First-principles data

HSE06 run on orthorhombic Ca4TeSF4 (Cmmm), -1.2% uniaxial strain along [010] finished: calculated band gap = 3.32 eV
HSE06 run on tetragonal Pd4Ag2ZnGa (P4/mmm), on the lattice of Pd4Ag2ZnHg finished: calculated band gap = 0.00 eV
EV93 run on rhombohedral Cu2NbVO6 (R3), -1.5% uniaxial strain along [0001] finished: calculated band gap = 0.75 eV
CAM-B3LYP run on Zn2HgSe2Te (Cm), on the lattice of Cd2HgSe2Te finished: calculated band gap = 2.94 eV
PBEsol+SOC run on monoclinic Ba2ZnHgO4 (P2/m) finished: calculated band gap = 2.36 eV
HSE06 run on tetragonal ZrVMoGa4 (I-4m2) finished: calculated band gap = 0.00 eV
DSH run on trigonal Mg3HgZn4Se8 (P3m1), -1% biaxial strain in the (0001) plane finished: calculated band gap = 1.95 eV
HSE06 run on tetragonal In2GaAl2N5 (I-4m2) finished: calculated band gap = 2.09 eV